Q: What does r2SCAN molecular dynamics give for one impact of a neutral 25 eV Ar atom on bare Cu(100) (incident along the normal, on a line that passes 0.95 Å from Cu at the top and 1.75 Å from Cu at the top, slab at 0 K, depths below the host's highest atom, negative above it) (remark: one trajectory, not a mean)?
A: The kinetic energy of the slab (at 1.2 fs) is 0.00 eV, the kinetic energy of the slab (at 7.1 fs) is 0.00 eV, the kinetic energy of the slab (at 13 fs) is 0.00 eV, the kinetic energy of the slab (at 19 fs) is 0.01 eV, the kinetic energy of the slab (at 25.3 fs) is 0.32 eV and the kinetic energy of the slab (at 29.9 fs) is 3.61 eV.

Q: What does HSE06 (partly with r2SCAN force constants) + T-matrix and Boltzmann transport give for Pt_i in zinc-blende GeSi (ordered host, 1×10²⁰ defects per cm³ in charge state 0) (remark: the same calculation in r2SCAN missed its lab check; may not be converged in the phonon mesh; from a small supercell, whose images affect the defect strongly; the real, disordered material conducts heat much less well; rough, as an atom is too loosely held to be harmonic)?
A: The lattice thermal conductivity at 300 K (with only the defect's force-constant change, as if it had no mass) is 64.3 W/(m K).

Task: estimate the r2SCAN result for an O atom (of a hydroxyl; neighbours In at 2.17 Å (which has 4 O), In at 2.19 Å (6 O); H at 0.975 Å; 0.97 Å from the defect) at interstitial H (charge -1; as a hydroxyl; nearest metals In at 2.5 Å, In at 2.6 Å, In at 2.7 Å, In at 2.9 Å and In at 3.0 Å) in amorphous In2O3 (remark: such values missed their lab check; a learned potential made the glass; it may ionize in a larger cell; metals trap two of the electrons, and in HSE06 such forms are almost never as stable as charge +1).
Answer: quadrupole coupling C_Q of ¹⁷O -5.65 MHz and field-gradient asymmetry η 0.26

Task: estimate the B2GP-PLYP-D3(BJ)//ωB97X-D3(BJ) result for the gas-phase dissociative ionization e⁻ + Ni(vtms)(CO)3 → Ni(CO)3⁺ + SiMe3(vinyl) + 2 e⁻ (vtms: vinyltrimethylsilane) (remark: not checked against measurements; the double hybrid and the other functionals disagree).
Answer: thermochemical threshold energy at 0 K 10.86 eV

Q: What does optB88-vdW//rev-vdW-DF2 give for CHC(a) → CH(a) + C(a), Ti5Si3(0001), Si/Ti termination (remark: not checked against measurements; the program warned about an electronic state; an adsorbed atom has sunk below the surface)?
A: The reaction energy (each species adsorbed separately) is -2.00 eV.

Task: estimate the HSE06 result for oxygen interstitial close to the amorphous Al2O3/amorphous InGaZn4O7 interface (depth 0.1 Å in a-Al2O3 from interface 1, 2 O bonds at charge +2, 2 Al + 3 Zn bonds at charge -2, Fermi level at the a-InGaZn4O7 valence-band maximum, referenced to O2 molecules) (remark: one site in one model; includes a wider rearrangement of the stack; the defect moves or rebonds away from this site; not converged with the cell's size; not checked against measurements).
Answer: formation energy (charge -2) 3.95 eV

Q: What does HSE06 give for three-coordinated Si bonded to one Ge, one O and one Si near the interface of HfO2/SiO2 on Si0.75Ge0.25(001) biaxially strained to Si (0.6 Å into the Si0.75Ge0.25 from interface 1, the upper (001) face of Si0.75Ge0.25 against SiO2, total charge -1, reaction: Si-H → bare Si + H in a nearby bond) (remark: one path at one site in one model; the bonds that change differ from those named; this method missed its lab check)?
A: The energy of the transition state relative to the neutral passivated site alone and an electron at the conduction edge of Si0.75Ge0.25 is 2.63 eV and the energy of the final state relative to the neutral passivated site alone and an electron at the conduction edge of Si0.75Ge0.25 is 2.09 eV.

Q: What does TASK give for an O vacancy with added H near the interface of Al2O3 on cation-terminated In0.5Ga0.5As(001) (0.1 Å into the In0.5Ga0.5As from interface 1, the upper cation-terminated (001) face of In0.5Ga0.5As against Al2O3) (remark: one site in one model; one charge is only metastable; the passivant doesn't stay bonded at the defect; the same calculation in HSE06 missed its lab check)?
A: The transition level above valence band of In0.5Ga0.5As (+1/0) is 1.19 eV, the transition level above valence band of In0.5Ga0.5As (+1/-1) is 1.14 eV and the transition level above valence band of In0.5Ga0.5As (0/-1) is 1.08 eV.

Q: What does r2SCAN+rVV10 give for the reaction N-H* + GaMe3 → N-GaMe2* + CH4 (first ligand exchange) on low-cristobalite SiO2(101) carrying 4.9 NH2 per 100 Å² (lateral cell size 1.63 nm²) (remark: the surface is metastable, as it has a lower form)?
A: The calculated gap of the thin slab with its surface states (before the step) is 5.43 eV, the calculated gap of the thin slab with its surface states (at the transition state) is 4.69 eV and the calculated gap of the thin slab with its surface states (after the step, with any gaseous product gone) is 5.22 eV.

Task: estimate the r2SCAN on HSE06 geometries result for the Sn_Ga–V_As complex in gallium arsenide (GaAs) (charge +1, spin 1/2, about Cs symmetry, nucleus: As with 4 Ga at 2.44 to 2.50 Å, 2.5 Å from the atom with the most spin) (remark: this charge is never the stable one; the isotropic part lacks core polarization; in a test radical the isotropic part was over 25% off the all-electron value).
Answer: isotropic ⁷⁵As hyperfine coupling a 124 MHz and axial ⁷⁵As hyperfine coupling b (A∥ = a + 2b) 14.1 MHz

Q: What does r2SCAN+rVV10//rev-vdW-DF2 give for Ti(N(CH3)2)2Cl2 adsorbed on Al-terminated Al3Ti(110) precovered with 2.9 N(CH3)2 per nm² (lateral cell area: 1.4 nm²) (remark: the same calculation in rev-vdW-DF2 missed its lab check on clean surfaces; the layer rearranges into a higher form than its reference, and a lower one may exist)?
A: The adsorption energy (negative if bound) is -0.80 eV and the change in adsorption energy from the clean surface (positive if weaker) is 1.50 eV.

Task: estimate the DD-PBE0 result for O_i in a-In-Ga-O (In:Ga = 3:1) (remark: a learned potential made the glass; not checked against measurements; it may sooner change its charge at most sites; a lower hop is often missed).
Answer: standard deviation over sites of the lowest single-hop barrier (charge 0, the O-O bond passes to another pair of O) 0.15 eV

Q: What does PBEsol give for NiSi (MnP-type), (011) twin boundary, Ag on Si site (Γ = 1/0.66 atoms/nm²) (remark: not checked against measurements)?
A: The Rice-Wang change in the work of separation per solute atom (negative if embrittling) (solute at its most stable site on either fracture surface) is -1.02 eV.

Task: estimate the r2SCAN with HSE06 band edges result for Mn_i in HZO (HfZrO4) [P-1] (chemically ordered alloy, growth conditions giving the lowest formation energy, Δμ(Mn) = 0 eV with respect to elemental Mn) (remark: a lower state may be missing; not checked against measurements).
Answer: formation energy with Fermi level in mid gap 0.67 eV

Q: What does optB88-vdW//rev-vdW-DF2 give for the reaction NH2N* → NHN* + H* on Ir(100) (remark: not checked against measurements)?
A: The reaction energy (each species adsorbed separately) is -0.57 eV.

Q: What does PBEsol ΔSCF on r2SCAN geometries give for an N atom (bonded to 5 Ta at 2.18 to 2.29 Å; 3.2 Å from the defect's centre; in the electrode's outer plane) at N on O's site (2.1 Å into the amorphous HfO2 from the electrode's outer plane) in a stack of amorphous HfO2 between TaN(001) electrodes with 4.8 more O per nm² (remark: atoms' shifts narrowly missed their lab check; one small model of the interface; the stack has a lower, rebuilt form; includes a wider rearrangement of the stack)?
A: The core-level N 1s binding-energy shift (relative to the same atom without the defect) is 0.42 eV, the initial-state part of the N 1s shift (relative to the same atom without the defect) is 0.35 eV and the final-state (screening) part of the N 1s shift (relative to the same atom without the defect) is 0.07 eV.